Computed values

Crystal	Space group	Case	Theory	Remark	Substitution energy E$_{sub}$ [eV]
tetragonal Ag$_{2}$InY$_{5}$	I4/mcm, No. 140	In-site Mg, 1 of 4 replaced	GGA-PBEsol	-	1.33
trigonal Al$_{9}$Cu$_{2}$Ni$_{2}$Pt$_{2}$	P$\bar{3}$m1, No. 164	Al-site Ga (next to 6 Ni), 1 of 27 replaced	GGA-PBEsol	-	0.35
trigonal Ti$_{3}$V$_{8}$Zr	P3m1, No. 156	Ti-site Ta (next to 1 Ti, 12 V and 3 Zr), 1 of 9 replaced	PET-OMat-S (machine-learned potential)	-	-0.48
monoclinic La$_{4}$P$_{2}$SbSe	P2/m, No. 10	P-site As (site 1 of 2), 1 of 8 replaced	DFT-LDA	doubtful: it includes the strain energy of another functional's geometry	0.00
MAX-phase CGaMo$_{2}$	-	Ga-site Zn, 1 of 8 replaced	vdW-DF3-opt2	doubtful: it includes the strain energy of another functional's geometry	0.35
S$_{4}$Se$_{2}$Sn$_{2}$Ta	-	S-site Cl (next to 3 Sn) in a sheet, 1 of 12 replaced	GGA-PBEsol	-	-0.62
TaV$_{2}$ Laves phase	Fd$\bar{3}$m, No. 227	Ta-site Mn, 1 of 8 replaced	PET-OMat-S (machine-learned potential)	-	1.05
MgO2	Pa-3	As substituting for Mg, 1 in 16	DFT-LDA	doubtful: it includes the strain energy of another functional's geometry	6.44
tetragonal Co$_{2}$MgSn	P4/mmm, No. 123	Sn-site Ga, 1 of 8 replaced	PET-OMat-S (machine-learned potential)	-	-0.29
monoclinic Ge$_{4}$Pd$_{2}$Sc$_{3}$	C2/m, No. 12	Ge-site As (9-fold site), 1 of 12 replaced	DFT-LDA	doubtful: it includes the strain energy of another functional's geometry	-0.27
triclinic AsNb$_{5}$P$_{5}$Ta	P1, No. 1	As-site Se, 1 of 4 replaced	PET-OMAD-S (machine-learned potential)	-	-0.25
tetragonal Br$_{2}$Cl$_{4}$GeRb$_{2}$	I4/mmm, No. 139	Cl-site S, 1 of 16 replaced	r2SCAN meta-GGA	-	2.96